Calculated properties

Si2W [I4/mmm, no. 139], C11b-type, sheared along [1-11] on the (110) plane, remaining stresses relaxed to zero | DFT-r2SCAN | interatomic distance of the most elongated W-Si neighbor pair at 0% applied shear strain: 2.610 Å | interatomic distance of the most elongated W-Si neighbor pair at 1.4% applied shear strain: 2.622 Å | interatomic distance of the most elongated W-Si neighbor pair at 3.5% applied shear strain: 2.641 Å | interatomic distance of the most elongated W-Si neighbor pair at 7% applied shear strain: 2.677 Å | interatomic distance of the most elongated W-Si neighbor pair at 10.5% applied shear strain: 2.720 Å | interatomic distance of the most elongated W-Si neighbor pair at 14% applied shear strain: 2.769 Å